Calculated properties

| formula | space group | case | functional | formation energy from the elements [eV per atom] |
|---|---|---|---|---|
| BiGaZrO5 | C2 | no spin | r²SCAN+rVV10 | -2.5 |